Within SevenNet-l3i5+D3(BJ) (machine-learned potential), Zn2TiPbO6 (space group R3) is found to have a C44 of 49.94 GPa, a Poisson's ratio (Hill) of 0.344, a polycrystalline longitudinal sound velocity of 5.836 km s⁻¹, a transverse acoustic velocity v_T in polycrystalline form of 2.845 km s⁻¹ and a Debye temperature from elastic constants of 422.7 K.
Sc₂InAlN₄ (scandium indium aluminum nitride) (space group P2/m) was studied in PET-OMAD-S (machine-learned potential), where its isotropic shear modulus μ (Hill approximation) equals 120.6 GPa, its isotropic Young's modulus in the Voigt–Reuss–Hill (VRH) scheme equals 302.9 GPa, its Poisson's ratio (Hill) equals 0.256, its polycrystalline longitudinal sound velocity equals 8.168 km s⁻¹, its transverse acoustic velocity v_T in polycrystalline form equals 4.679 km s⁻¹ and its Debye temperature from elastic constants equals 699.2 K.
pyrite-type GeN₂ (under biaxial strain of +1.5% in the (001) plane) was studied in r²SCAN, where its density equals 6.383 g cm⁻³, its average distance from each atom to its closest neighbor equals 1.638 angstrom, its d_min(Ge–first shell) equals 1.997 angstrom, its maximum first-shell bond length around germanium equals 2.040 angstrom and its ε_⊥ (normal to the (001) plane) equals -0.707 %.
Within MACE-MPA-0 (machine-learned potential), Cd₃SbBr₂Cl (space group Pm) is found to have an E_f of -0.69 eV per atom.
Within HSE, SrZn₂Bi₂ intermetallic (space group P-3m1) is found to have a lowest zone-center optical phonon frequency (negative if imaginary) of 31.89 cm⁻¹.
AuF₂ (gold(II) fluoride) (space group Cmce) was studied in rVV10, where its volume equals 15.7 Å³/atom.
Na₂Li₄PSb (space group Pmm2) was studied in PET-MAD-S 1.6 (machine-learned potential), where its isotropic shear modulus μ (Hill approximation) equals 19.93 GPa, its isotropic Young's modulus in the Voigt–Reuss–Hill (VRH) scheme equals 46.79 GPa, its Poisson's ratio (Hill) equals 0.174, its polycrystalline longitudinal sound velocity equals 4.681 km s⁻¹, its transverse acoustic velocity v_T in polycrystalline form equals 2.942 km s⁻¹ and its Debye temperature from elastic constants equals 352.8 K.
Sr2IrH5 (space group I4mm) was studied in GGA-PBEsol, where its reciprocal of the direction-averaged inverse hole effective mass equals 1.154 m_e, its isotropic shear modulus μ (Hill approximation) equals 29.21 GPa, its isotropic Young's modulus in the Voigt–Reuss–Hill (VRH) scheme equals 72.34 GPa, its C11 equals 78.05 GPa and its C12 equals 33.58 GPa.
NbMoSeTe₃ (space group P3m1) (under biaxial strain of +1.5% in the (0001) plane) was studied in r2SCAN+rVV10, where its cell parameter a equals 3.616 angstrom, its cell parameter along the c axis equals 13.75 angstrom, its density equals 6.940 g cm⁻³, its average distance from each atom to its closest neighbor equals 2.708 angstrom, its d_min(Nb–first shell) equals 2.614 angstrom and its maximum first-shell bond length around niobium equals 2.819 angstrom.
YZrC₂ (yttrium zirconium carbide) (space group P4/mmm) was studied in r²SCAN (remark: doubtful), where its electron-phonon coupling strength λ equals 0.874.
Nb₃Au₂ intermetallic (space group I4/mmm) (under biaxial strain of +1.2% in the (001) plane) was studied in HSE (remark: without LO-TO splitting), where its maximum zone-center phonon frequency (no LO-TO splitting) equals 253 cm⁻¹.
Within r²SCAN, MgSc₂GeO₆ (space group R3) (remark: doubtful) is found to have a reciprocal of the direction-averaged inverse hole effective mass of 2.345 m_e.
LaAuGa₆ intermetallic (space group P4/mmm) (at p = 10 GPa) was studied in r²SCAN, where its density of states N(E) averaged over approximately E_F ± 0.2 eV equals 0.235 states/eV per atom.
Mg₂Zn₆S₅Se₃ (space group P3m1) was studied in r²SCAN, where its volume equals 21.5 Å³/atom.
Within r²SCAN, stannite Ag₂ZnGeS₄ is found to have a lowest zone-center optical phonon frequency (negative if imaginary) of 46.65 cm⁻¹.
delafossite LaCuO2 (space group R-3m) (+2% uniaxial strain along [11-20]) was studied in HSE, where its cell parameter a equals 3.837 angstrom, its cell parameter along the c axis equals 16.95 angstrom, its density equals 5.335 g cm⁻³, its average distance from each atom to its closest neighbor equals 1.963 angstrom, its d_min(La–first shell) equals 2.432 angstrom and its maximum first-shell bond length around lanthanum equals 2.461 angstrom. In experiments on unstrained LaCuO2 (delafossite, R-3m), a = 3.833, c = 17.092 Å.
Within MS2, CaCu₂In intermetallic (space group P4/mmm) is found to have an E_f of 0.03 eV per atom.
ordered Ge₀.₇₅Si₀.₂₅C (space group P-6m2) was studied in PBE0, where its calculated band gap E_g equals 2.90 eV.
Sc₂InTe (scandium indium telluride) (space group R3m) was studied in mBEEF, where its E_f equals -0.70 eV per atom.
Within GGA-PBEsol, BaIn₂Te₄ (barium indium telluride) (space group P4/nbm) is found to have a Debye temperature from elastic constants of 150.2 K.
Within r²SCAN, VNbMoP₃ (vanadium niobium molybdenum phosphide) (space group R3) (under biaxial strain of -0.8% in the (0001) plane) is found to have a lowest zone-center optical phonon frequency (negative if imaginary) of 206.1 cm⁻¹.
TaHf₂AlB₈ (tantalum hafnium aluminum boride) (space group P6/mmm) (lattice parameters set to TaNb₂AlB₈ values) was studied in GGA-PBEsol, where its phonon-limited in-plane resistivity ρ_ab at 300 K equals 9.897 micro-ohm cm, its 300 K lattice-scattering resistivity along c equals 15.24 micro-ohm cm, its electron-phonon coupling strength λ equals 0.297 and its electronic mean free path at T = 300 K equals 15.60 nm.
Within r²SCAN, NS₂O (space group P-1) (at p = 6 GPa) is found to have a calculated min. direct gap of 2.175 eV.
Within r²SCAN, D019 Ti₃In (space group P6₃/mmc) is found to have a cell parameter a of 5.900 angstrom, a cell parameter along the c axis of 4.771 angstrom, a density of 5.967 g cm⁻³ and an average distance from each atom to its closest neighbor of 2.928 angstrom. When it is measured, a = 5.85 Å (Ni3Sn type).
RuCoPbO₆ (ruthenium cobalt lead oxide) (space group P312) (at p = 2 GPa) was studied in r²SCAN, where its density of states N(E) averaged over approximately E_F ± 0.2 eV equals 0.348 states/eV per atom, its spin polarisation in the vicinity of the Fermi level equals 64.97 % and its maximum local spin moment equals 1.042 μ_B.
AgHg₂BSe₄ (space group I-4) (under biaxial strain of +1.6% in the (001) plane) was studied in DFT-LDA, where its lowest zone-center optical phonon frequency (negative if imaginary) equals 17.93 cm⁻¹.
Within WC, CoCu₂In₂ intermetallic (space group P3m1) (remark: doubtful: it includes the strain energy of another functional's geometry) is found to have an E_f of 0.11 eV per atom.
Within HSE, MoNb₃C₂N₂ (space group P3m1) is found to have a density of states N(E) averaged over approximately E_F ± 0.2 eV of 0.194 states/eV per atom.
Within sX-LDA, stannite-type Cu₂CdSiTe₄ (uniaxially strained by -2% along [100]) is found to have a calculated band gap E_g of 1.27 eV.
Within r²SCAN, RhCu₂Al₂ intermetallic (space group Cm) (lattice parameters set to AgCu₂Al₂ values) is found to have a density of states N(E) averaged over approximately E_F ± 0.2 eV of 0.335 states/eV per atom, a polarization-averaged intraband plasma energy of 4.861 eV and a ρ_0λ averaged over transport directions of 13.40 10⁻¹⁶ Ω m².
Nb₂C (niobium hemicarbide) (space group P-3m1) (uniaxially strained by -1.2% along [0001]) was studied in CHGNet 0.3.0 (machine-learned potential), where its volume equals 14.4 Å³/atom.
Hf₂ZrC₂ (hafnium zirconium carbide) (space group R-3m) was studied in optB88-vdW, where its volume equals 15.3 Å³/atom.